Compound  System  Theory  Remark  Fermi level above the amorphous ZrO2 VBM at which charge states +2 and 0 have equal formation energy [eV]
V_O defect in the interface region of a-ZrO2 on a-Al2O3  z = 5.2 Å into amorphous Al2O3, with z = 0 at interface 1  DFT (r2SCAN)  one site in one model; a nearby site is lower; a lower state of another sort isn't counted; a lower structure may be missing; the same calculation in HSE06 missed its lab check  1.83